Computed values

When Cr on Si's site at the 30° Shockley partial in Si (Fd-3m) (Burgers vector 1/6⟨112⟩, line along ⟨110⟩, glide plane (111), core structure: glide set, with its core atoms paired along the line, one defect per 15.4 Å of line) is calculated with HSE06 on r2SCAN geometries (remark: the same calculation in r2SCAN missed its lab check), the Eb to the dislocation (Eb > 0 attractive), EF at midgap, q_core = -1, q_bulk = 0 is 0.62 eV, the binding energy to the dislocation in charge state 0 (positive = attractive) is 0.54 eV and the binding energy to the dislocation in charge state -1 (positive = attractive) is 0.93 eV.
When the first-order saddle point of the gas-phase silylation reaction Mo(N(CH3)2)4 + Si2H6 -> Mo(N(CH3)2)3(SiH3) + SiH3N(CH3)2 (reaction path with 2S+1 = 1) is calculated with ωB97X-D3(BJ), the length of the breaking Mo–N bond is 2.24 angstrom, the Mayer bond order of the breaking Mo–N bond is 0.32, the breaking-bond distance r(Si–Si) is 2.43 angstrom, the MBO of the breaking Si–Si bond is 0.74, the length of the developing molybdenum–silicon bond is 2.91 angstrom and the Mo–Si Mayer bond order (forming bond) is 0.36.
We ran RPBE on rescaled r2SCAN geometries on a free-standing 0.92 nm diameter [10-10] nanowire of Al3Ir (P63/mmc) (periodic Al24Ir8 cell of 32 atoms, current parallel to the wire, at 300 K) (remark: not checked against measurements; partly reconstructed from the ideal cut) and found that its ballistic conductance Gb is 3.21 G₀, its ballistic conductance per unit cross-sectional area is 0.367 ×10¹⁵ S/m², its ratio of ballistic conductance per cross-sectional area to that of the bulk is 1.44 and its conductivity relative to bulk at the same constant relaxation time is 0.683.
When an As vacancy near the interface of HfO2 on GaAs(110) (3.1 Å into the GaAs from interface 1, the upper (110) face of GaAs against HfO2, at a site bonded to 4 Ga) is calculated with hybrid DFT (HSE06) (remark: one site in one model; the defect moves or rebonds away from this site; not converged with the cell's size; this method missed its lab check), the -1/-3 trap level above the GaAs valence band edge is 1.12 eV, the conduction band minimum of GaAs minus the (-1/-3) charge transition level is 0.13 eV, the -1/-3 trap level above the valence band edge of amorphous HfO2 is 4.57 eV and the E_CBM(a-HfO2) − ε(-1/-3) is 0.98 eV.
We ran HISS on a regular Si-O bond near the interface of amorphous Al2O3 on amorphous SiO2 (0.4 Å into the amorphous Al2O3 from interface 1, total charge 0, reaction: among the atoms of Si-O + a free H atom, a step that breaks Al-O, Al-O and Al-O and forms Al-O and O-H) (remark: one path at one site in one model; not checked against measurements) and found that its initial-state energy relative to the neutral site and a free H atom is 0.06 eV and its EFS relative to neutral site + free H atom is 1.15 eV.
When P replacing O in m-HfO2 (P relaxed away from the three-coordinate oxygen site, resembling a vacancy–interstitial complex, +5 charge state) is calculated with r2SCAN + T-matrix (remark: not checked against measurements; the defect's scattering is probably a little low; a charged defect's resonance can depend on the cell's size; the host's anharmonic force constants fit less well than usual), the ν_res, lowest resonant scattering frequency of phonons, sharp or broad, from phase shifts is 3.0 THz.
When Mo replacing Si in Si2CN4 (Aea2) is calculated with hybrid DFT (HSE06) (remark: less sure for a partly filled d or f shell; a charge may not be stable; the carriers may be the host's own; the host's gap may be too narrow), the E(3-/2-) - E_VBM is 5.67 eV and the E_CBM - E(3-/2-) is 0.11 eV.
When an Al atom (bonded to 3 C) of gaseous trimethylaluminium (AlMe3) (free molecule) is calculated with all-electron r2SCAN ΔSCF on r2SCAN+rVV10 geometries (remark: its lab check passed, but lacked some of these elements), the Al 2p3/2 binding energy shift relative to Al bonded to 3 Cl in gas-phase AlCl3 is -3.19 eV.
We ran ωB97M-V/SMD//B3LYP-D4 on the aqueous cleavage of the Si-Si bond of SiF-Si at a corner of a ten-atom cage cut from silicon and capped with H, as on a (111) face (a cluster model of silicon) by HF with H3O⁺ (3 further explicit waters, etchant at 1 mol/L, its parts already together, associative path) (remark: this method missed its lab check) and found that its ΔG‡(25 °C, largest rise from reactants or any earlier minimum) is 120.7 kJ mol⁻¹ and its log10(k_Eyring/s⁻¹) per bond at 25 °C with 1 mol/L pre-associated etchant is -8.4.
We ran CCSD(T)//ωB97X-D3(BJ) on gaseous Al(NMe2)3 (name: tris(dimethylamido)aluminium) (remark: not checked against measurements) and found that its adiabatic IE is 7.61 eV.
We ran rev-vdW-DF2 on an ordered monolayer of the aminosilane C10H12F5NSi (O-H* + R-SiMe2(NMe2) → O-SiMe2R* + HNMe2, R = pentafluorophenyl) on silanol-terminated alpha-quartz SiO2(0001) (9.7 OH nm⁻², all geminal) (2-molecule cell, 1.95 molecules/nm²) (remark: this kind of calculation missed its lab check; such changes were mostly too negative) and found that its work function shift relative to the uncoated surface, from the vacuum potential step in the absence of band bending is -0.16 eV.
We ran TASK on V_Ga near the a-SiO2/a-InGaZnO4 interface (2.6 Å into the a-InGaZnO4 from interface 1) (remark: one site in one model; a metastable level in HSE06; the glass itself may hold the carrier; the defect moves or rebonds away from this site; includes a wider rearrangement of the stack; the same calculation in HSE06 missed its lab check) and found that its +2/+1 trap level above the valence band edge of amorphous InGaZnO4 is 0.47 eV.
We ran r2SCAN on HSE06 geometries on F on O's site next to N on O's site in ZrSiO4 (I41/amd) (charge -1, spin 1/2, about Cs symmetry, nucleus: O with 1 Si at 1.61 Å and 2 Zr at 2.15 to 2.18 Å, 2.15 Å from the atom with the most spin) (remark: this charge is never the stable one) and found that its Voronoi spin population of the atom is 0.037 electrons.
When the reaction SiH3OC(CH3)(CHC(CH3)(O))* → SiH2OC(CH3)(CHC(CH3)(O))* + H* on Ni/Si-terminated NiSi(010) (axes b < a < c) is calculated with rev-vdW-DF2 (remark: not checked against measurements; a lower, chelated state may have been missed), the reaction energy relative to isolated adsorbed species, without coadsorbate interactions is -0.67 eV.
We ran DFT (r2SCAN) on the 12 non-hydroxyl O atoms (those within 4 Å of the defect) at interstitial H (charge +1; as a hydroxyl; nearest metals Zn at 2.4 Å, In at 2.5 Å, Zn at 2.7 Å, In at 2.7 Å and Ga at 3.0 Å) in amorphous In-Ga-Zn-O (In:Ga:Zn = 2:1:3) (remark: not checked against measurements; a learned potential made the glass; includes a lasting rearrangement of the glass; without the cell's charged background, about 0.2 eV higher per unit of positive charge) and found that its mean initial-state O 1s core-level shift (CLS) in binding energy vs. the same atoms without the defect is 0.12 eV.
When a Zn atom (bonded to 3 O; to 4 O without the defect; 1.62 Å from the defect) at an O vacancy (charge 0; the missing O was bonded to 1 Ga and 2 Zn; nearest metals Ga at 1.5 Å, Zn at 1.6 Å, Zn at 1.8 Å, Zn at 2.9 Å and Zn at 3.8 Å) in amorphous gallium-zinc oxide (1:1 Ga:Zn) is calculated with DFT (r2SCAN) (remark: such values missed their lab check; a learned potential made the glass), the ⁶⁷Zn quadrupolar coupling constant C_Q is 16.5 MHz and the asymmetry parameter η of the electric field gradient tensor is 0.69.
We ran r2SCAN on r2SCAN+rVV10 geometries on an N atom (in C6H18N3Ta; bonded to 2 C and Ta; N-C 1.45 Å, N-Ta 1.99 Å; one of 2 alike) of the adsorbed product of the step O-H* + O-Ta(NMe2)4* → (O)2Ta(NMe2)3* + HNMe2 (earlier: Ta(NMe2)5 binds at O-H and loses NMe2 as HNMe2) on amorphous InGaZnO4 with 6.9 OH per nm² (coverage 0.86 per nm²) (remark: one small patch, and a learned potential made the glass; the surface is metastable, as it has a lower form; the product may have lower forms) and found that its ground-state partial charge on N from Bader analysis is -1.28 e, its Bader charge of N with the core hole (hole charge included) is -1.20 e, its core-hole-induced increase in the adsorbate's Bader electron count (overestimates CT) is 0.20 and its highest minus lowest initial-state N 1s core-level shift (CLS) among like atoms is 0.05 eV.
We ran LAK on r2SCAN geometries on an O atom (bonded to 1 Ga and 2 Zn; to 1 Ga and 3 Zn without the defect; 3.72 Å from the defect) at interstitial H (charge -1; as H on metal; nearest metals Ga at 1.6 Å, Zn at 2.3 Å, Zn at 2.4 Å, Ga at 2.7 Å and Zn at 3.1 Å) in amorphous In-Ga-Zn-O (In:Ga:Zn = 1:3:2) (remark: such values missed their lab check; a learned potential made the glass; usually not the lowest form at this charge) and found that its nuclear quadrupole coupling constant C_Q of ¹⁷O is 3.71 MHz.
We ran LAK on r2SCAN geometries on an In atom (bonded to 5 O; 2.88 Å from the defect) at interstitial H (charge -1; as H on metal; nearest metals Ga at 1.5 Å, Ga at 2.6 Å, Ga at 2.9 Å, In at 2.9 Å and Ga at 3.0 Å) in amorphous indium-gallium oxide (1:1 In:Ga) (remark: such values missed their lab check, which had only other elements; a learned potential made the glass; usually not the lowest form at this charge; includes a lasting rearrangement of the glass) and found that its quadrupole coupling constant C_Q of ¹¹⁵In is 245 MHz.
When the etch step (*Ge)GeH3 + *Ge-H → *Ge + *Ge + GeH4(g) (GeH4 leaving, with a neighbour's H; once the site has reacted with 2 H2) on H-covered Si0.5Ge0.5(100) surface (2×1, 1 H on each dimer atom) (1.22 nm² surface cell) is calculated with transition-state theory on RPBE//r2SCAN+rVV10 (remark: r2SCAN+rVV10 missed its lab check on barriers; one random arrangement of the alloy), the log10 of the barrier-crossing rate constant in s⁻¹ at 25 °C is -8.6, the log10 of the barrier-crossing rate constant in s⁻¹ at 250 °C is 1.0 and the log10 of the barrier-crossing rate constant in s⁻¹ at 600 °C is 6.1.
When an O atom (bonded to 2 Al at 1.75 to 1.85 Å and 1 Ga at 1.96 Å; 3.9 Å from the defect's centre; 1.1 Å into the amorphous Al2O3 from the interface at the Ga face (0001) of GaN) at an N vacancy (charge +3; 1.5 Å into the GaN from the interface at the Ga face (0001) of GaN) in a stack of Al2O3 on (0001)-oriented GaN is calculated with HSE06 ΔSCF (remark: atoms' shifts narrowly missed their lab check; one small model of the interface; the glass has partly ordered; includes a wider rearrangement of the stack; atoms move off their sites), the O 1s core-electron binding energy shift (ΔCEBE), zeroed at the interior average of the amorphous Al2O3 film without the defect is 0.88 eV.
We ran binary-encounter-Bethe (BEB) theory on G0W0 levels//ωB97X-D3(BJ) on gaseous GeMe3(SMe) (name: (methanethiolato)trimethylgermane) (remark: not checked against measurements) and found that its total EI cross section (10 eV) is 0.313 Å², its total EI cross section (12 eV) is 1.36 Å², its total EI cross section (15 eV) is 3.64 Å², its total EI cross section (20 eV) is 8.69 Å², its total EI cross section (30 eV) is 15.5 Å² and its total EI cross section (50 eV) is 20.3 Å².
We ran rev-vdW-DF2 on SiH3OC(CF3)(CHC(CF3)(O)) on Rh(100) (remark: this method missed its lab check; some starts fell apart, so it may be short-lived) and found that its E_ads (negative if bound) is -2.70 eV and its formation energy referenced to gas-phase H2O, CH4, SiH4, HF and H2 is 6.82 eV.
We ran ωB97X-D3(BJ) on the gas-phase ligand exchange Ti(N(CH3)2)4 + SiH(CH3)3 → TiH(N(CH3)2)3 + Si(CH3)3(N(CH3)2) and found that its entropy of activation at 298 K and 1 bar (singlet pathway, from separated reactants) is -223.8 J/(mol K) and its zero-point energy of the singlet transition state relative to the separated reactants is 13.8 kJ mol⁻¹.
We ran HSE06 (partly with r2SCAN force constants) + T-matrix and Boltzmann transport on a substitutional Cr dopant in cubic diamond (C) (q = -1, 1 unpaired spin, defect density 1e20 cm⁻³, without phonon-carrier scattering) (remark: the same calculation in r2SCAN missed its lab check on dopants that give free carriers; leaves out scattering by the defect's spin or reorientation; rough, as its electronic state depends on the k-points) and found that its average mass-only phonon-defect scattering rate at 4 THz is 0.55 ns⁻¹, its average mass-only phonon-defect scattering rate at 6 THz is 3.9 ns⁻¹, its average mass-only phonon-defect scattering rate at 8 THz is 22 ns⁻¹, its average mass-only phonon-defect scattering rate at 12 THz is 350 ns⁻¹, its average mass-only phonon-defect scattering rate at 16 THz is 100 ns⁻¹ and its average mass-only phonon-defect scattering rate at 24 THz is 73 ns⁻¹.
We ran optB86b-vdW on r2SCAN geometries on Ni on V's site in VN (P-6m2) (rich limits set by the pure elements or spontaneous vacancies, ignoring other compounds) (remark: not checked against measurements) and found that its solution energy of Ni under V-rich conditions, relative to bulk Ni is 3.94 eV and its solution energy of Ni under N-rich conditions, relative to bulk Ni is 1.20 eV.
We ran r2SCAN on HSE06 geometries on interstitial Pt in alpha-Al2O3 (R-3c) (charge -1, spin 1/2, about C1 symmetry, nucleus: Al with 5 O at 1.84 to 1.94 Å, 2.29 Å from the atom with the most spin) (remark: this charge is never the stable one; the isotropic part lacks core polarization) and found that its isotropic component of the aluminum-27 hyperfine interaction is 177 MHz and its b(²⁷Al) = (A∥ − A_iso)/2 is 9.92 MHz.
We ran LAK + Landauer transport on the L12 Al3Sc(111) / 4 atomic planes of Mo2N (fcc metal with ordered N in half of its octahedral holes)(001) / L12 Al3Sc(111) junction (listed from the bottom up, matched at 3:5:3 surface cells, strained by up to 2.6%, close-packed rows parallel, the two leads twinned) (remark: the same calculation in r2SCAN missed its lab check on sharp joins of pure metals; an idealized interface) and found that its ASR (area-specific resistance) is 4.67 fΩ m², its average probability of electron reflection is 71.7 % and its area-normalised Landauer conductance, G/A is 0.1533 ×10¹⁵ S/m².
We ran DFT (PBEsol) on rock salt AlN with As on 2.08% of the anion sites (supercell of Al48N47As, σij = 0 for all components) (remark: the same calculation in r2SCAN+rVV10 missed its lab check) and found that its energy above the wurtzite phase is 269.2 meV per formula unit.
When the complex formed by Ca replacing Al and a vacant N site in AlN (total magnetic moment 0 μB for q = 0 and 1 μB for q = -1) is calculated with hybrid DFT (HSE06) (remark: such energies were too low in their lab check), the vertical emission energy for radiative capture of an electron by the defect in charge state 0 is 0.19 eV, the E_opt (vertical), electron photoionization to the conduction band from charge -1 is 1.80 eV, the vertical emission energy for recombination of a valence band hole with the defect in charge state -1 is 3.79 eV and the vertical photoionisation energy for hole release from charge state 0 is 5.40 eV.
When an O atom (bonded to 1 In and 2 Ga; 3.36 Å from the defect) at an O vacancy (charge 0; the missing O was bonded to 1 In and 2 Ga; nearest metals In at 1.3 Å, Ga at 1.8 Å, Ga at 2.4 Å, In at 3.3 Å and Zn at 3.5 Å) in amorphous In-Ga-Zn-O (In:Ga:Zn = 2:3:1) is calculated with LAK on r2SCAN geometries (remark: such values missed their lab check; a learned potential made the glass), the nuclear quadrupole coupling constant C_Q of ¹⁷O is 3.73 MHz.
We ran CCSD(T)//ωB97X-D3(BJ) on the gas-phase dissociative electron attachment e⁻ + BMe2(dmp) → BMe2 + dmp⁻ (dmp: 3-dimethylaminopropyl) (remark: not checked against measurements) and found that its thermochemical threshold Eth(0 K) is 4.95 eV.